Calculated properties

| Compound | Space group | System | Functional | Remark | Result |
|---|---|---|---|---|---|
| Cu8Au2Ge | - | (100)-oriented film, about 13 Å thick (on the ordered crystal's own axes) | r2SCAN meta-GGA | - | WF 4.87 eV |
| trigonal SbTe | P-3m1 | substitutional beryllium impurity at the antimony site (Be_Sb) (site 2 of 3), 1 in 18 | r2SCAN meta-GGA | doubtful: it includes the strain energy of another functional's geometry | energy of substitution 0.13 eV |